Computed values

gaseous Ru(cod)(CO)3, name: tricarbonyl(1,5-cyclooctadiene)ruthenium by ωB97M-V//ωB97X-D3(BJ) → Ru 4d share of the extra electron's orbital in the rearranged anion 39 %, C 2p share of the extra electron's orbital in the rearranged anion 29 %, C 2s share of the extra electron's orbital in the rearranged anion 13 %, O 2p share of the extra electron's orbital in the rearranged anion 9 %, share of the extra electron's orbital in the rearranged anion that lies outside the free atoms' occupied shells 8 %, root-mean-square radius of the extra electron's orbital in the rearranged anion 2.0 Å